First-principles data

[DFT (PBE)] thallium chromium manganese chloride Tl₂CrMnCl₆ (space group P4/mmm, tetragonal): density of electronic states g(E) within roughly 0.4 eV on either side of the Fermi level = 0.121 states/eV per atom, largest on-site spin moment = 4.341 Bohr magnetons
[r2SCAN meta-GGA] zirconium copper silicide ZrCuSi₂ (space group P4/nmm, tetragonal), Ga_Si center (8-fold site), 1 of 16 replaced: density of electronic states g(E) within roughly 0.4 eV on either side of the Fermi level = 0.394 states/eV per atom
[DFT (PBE)] TaNbC2 (space group P-6m2), P substituting for C (next to 3 Nb and 3 Ta), under +1.5% of biaxial strain in the (0001) plane, 25% P: density of electronic states g(E) within roughly 0.4 eV on either side of the Fermi level = 0.642 states/eV per atom
[PBE+D3(BJ)] Au2CuSn3 (space group P63/mcm), Ag substituting for Cu, 16.7% Ag: density of electronic states g(E) within roughly 0.4 eV on either side of the Fermi level = 0.369 states/eV per atom
[DFT (PBEsol)] orthorhombic platinum silicide (space group Pnma, orthorhombic): density of electronic states g(E) within roughly 0.4 eV on either side of the Fermi level = 0.238 states/eV per atom
[DFT (PBEsol)] pyrite palladium diselenide: density of electronic states g(E) within roughly 0.4 eV on either side of the Fermi level = 0.552 states/eV per atom
[DFT (PBE)] BeGeAs₂ (space group R3m, rhombohedral), Sb_Ge center, 1 of 7 replaced: density of electronic states g(E) within roughly 0.4 eV on either side of the Fermi level = 0.121 states/eV per atom
[DFT (PBE)] Y₂PCl₃ (space group P4/mmm, tetragonal), Te_P center, 1 of 4 replaced: density of electronic states g(E) within roughly 0.4 eV on either side of the Fermi level = 0.116 states/eV per atom
[RPBE] ordered MoVSe₁.₅Te₂.₅ (space group Pm, monoclinic): density of electronic states g(E) within roughly 0.4 eV on either side of the Fermi level = 0.488 states/eV per atom
[DFT (PBEsol)] Sn2CGe (space group P-4m2): density of electronic states g(E) within roughly 0.4 eV on either side of the Fermi level = 0.200 states/eV per atom
[DFT (PBE)] vanadium nickel silicide VNiSi (space group F4̄3m, cubic), Fe_Ni center, with 12.5% iron (remark: doubtful): density of electronic states g(E) within roughly 0.4 eV on either side of the Fermi level = 0.837 states/eV per atom, spin polarization near the Fermi level = 58.55 %
[optB88-vdW] strontium gallium aluminum germanide Sr₂GaAl₂Ge (space group Pmm2, orthorhombic), Va_Ge× center, cell size N_atoms = 24: density of electronic states g(E) within roughly 0.4 eV on either side of the Fermi level = 0.505 states/eV per atom